First-principles data

Formula & Space group & Theory & Result \\
\hline
PuHICl & R3m & r2SCAN+rVV10 & sizes of spin moments (with spin-orbit coupling, Pu) 4.16 μB \\
W$_{2}$Gd$_{2}$O$_{9}$ & P2$_{1}$/c, monoclinic & r2SCAN meta-GGA & sizes of spin moments (with spin-orbit coupling, Gd) 6.84 μB \\
Pt$_{3}$NbLa$_{2}$Si$_{4}$ & P$\bar{4}$m2, tetragonal & r2SCAN meta-GGA & sizes of spin moments (with spin-orbit coupling, Nb) 0.14 μB \\
Ta5Co & C2/m & r2SCAN meta-GGA & sizes of spin moments (with spin-orbit coupling, Co) 1.46 μB \\
NiH2I2 & C2/m & r2SCAN+U+rVV10 & sizes of spin moments (with spin-orbit coupling, Ni) 1.52 μB \\
PuPbRb$_{2}$Br$_{8}$ & P2/m, monoclinic & r2SCAN+U & sizes of spin moments (with spin-orbit coupling, Pu) 3.85 μB; net spin moment (with spin-orbit coupling) 3.88 μB per formula unit \\
CoAu4Zn5 & P4/mmm & r2SCAN meta-GGA & sizes of spin moments (with spin-orbit coupling, Co) 1.64 μB \\
PaNF & R$\bar{3}$m, rhombohedral & r2SCAN meta-GGA & sizes of spin moments (with spin-orbit coupling, Pa) 0.35 μB \\
TlZnMoF6 & Imma & r2SCAN+U & sizes of spin moments (with spin-orbit coupling, Mo) 1.74 μB \\
Rh$_{2}$PdHgO$_{6}$ & Cmmm, orthorhombic & r2SCAN meta-GGA & sizes of spin moments (with spin-orbit coupling, Rh) 0.24 μB; net spin moment (with spin-orbit coupling) 0.86 μB per formula unit \\
Ta$_{2}$Mn$_{4}$O$_{9}$ & P$\bar{3}$c1, trigonal & r2SCAN+U & sizes of spin moments (with spin-orbit coupling, Mn) 4.18 μB \\
SnMnK$_{2}$Cl$_{6}$ & P$\bar{1}$, triclinic & r2SCAN+U+rVV10 & sizes of spin moments (with spin-orbit coupling, Mn) 4.47 μB \\